DFT results

| crystal | space group | case | functional | remark | result |
|---|---|---|---|---|---|
| α-cristobalite SiO2(101) with 4.9 single silanols per nm² | - | reaction O-Ti(OMe)3* + H2O → O-Ti(OH)(OMe)2* + MeOH (co-reactant's ligand exchange; following O-H* + Ti(OMe)4 → O-Ti(OMe)3* + MeOH; the grafted Ti is bonded to one O and one OH of the surface), 1.63 nm² cell | r2SCAN+rVV10 | - | final length of the Ti-O bond formed in the reaction 1.83 Å; final length of the H-O bond formed in the reaction 0.98 Å |
| SrTiO₃ in the cubic Pm-3m structure with 12.5% of the Sr atoms replaced by Y (2.1×10²¹ cm⁻³) | - | periodic array of neutral dopants, at the undoped r2SCAN lattice, no spin-orbit coupling | TASK on r2SCAN geometries | the same calculation in HSE06 missed its lab check; forms that distort the whole host were lower | calculated ΔEg (undoped host, same electron density, jellium background) 0.203 eV; optical effective mass for the same electron doping modelled by a uniform neutralising background instead of dopants 0.807 m₀; unscreened plasma energy Ep of the undoped host with an equal conduction-electron density on a uniform positive background 1.89 eV |
| a 2-atom Ni cluster on Pt(111) | - | lowest form found, unreacted with the surface | RPBE | the same calculation in r2SCAN+rVV10 missed its lab check | energy gain per atom on clustering of isolated adatoms (positive if clustering is favourable) 0.04 eV; single-atom removal energy, referenced to an isolated adatom on the surface 0.08 eV; E_f/atom, referenced to the bulk metal 0.70 eV; binding energy per atom relative to free atoms (positive = bound) 3.43 eV |
| Ga₂O₃ in the amorphous phase | - | Ga atom (bonded to 4 O at 1.82 to 1.93 Å), defect-free, quenched sample 6 | r2SCAN with semicore states | such values missed their lab check; a learned potential made the glass | ⁷¹Ga quadrupolar coupling constant C_Q -21.2 MHz |
| ordered Hf₀.₅Zr₀.₅O₂ | Pc, No. 7 | N_O–Mg_Hf pair, polar orthorhombic phase, Hf and Zr in alternate (001) planes, charge +3, at a 3-fold site of O, C1 symmetry, local vibrational mode: the highest of 3 | HSE06 at r2SCAN's lattice | its lab check passed, but had no case like this | harmonic wavenumber ν̃ 1426 cm-1 |
| clean Ge(001)-(2×1) surface | - | band of the bend of GeH bonded to B and two Ge (mixed with the rock of BH2 bonded to two Ge; the higher in wavenumber of 2 such; one mode per cell) at the reacting site after the step BH3(g) → BH2* + H* (at the two atoms of one dimer (bare Ge and bare Ge)), 2.6 nm² cell | DFT (PBEsol) | other bonds also changed, which the equation doesn't show; the product may have lower forms | band position (harmonic approximation) 514 cm-1 |
| second transition state in the aqueous cleavage of the Si-Ge bond of Si(OH)₃-GeH₃ (a cluster model of SiGe) by OH⁻ with N(CH₃)₄⁺ | - | 3 further explicit waters, etchant at 1 mol/L, its parts already together, associative path; at this point: Si-Ge breaks | ωB97M-V/SMD//B3LYP-D4 | - | Si–Ge(leaving group) Wiberg bond index 0.39; IAO charge on the central Si atom 1.79 e; IAO-derived partial atomic charge on the Ge being displaced -0.26 e |
| V_C near the nitrided SiO₂/4H-SiC interface on the polar faces | - | 0.8 Å into the 4H-SiC from interface 2, the C face, (000-1), of 4H-SiC against nitrided SiO2, at a site bonded to 1 O + 3 Si | HISS | one site in one model; a metastable level in HSE06; the same calculation in HSE06 missed its lab check | +1/0 trap level above the valence band edge of 4H-SiC 1.02 eV |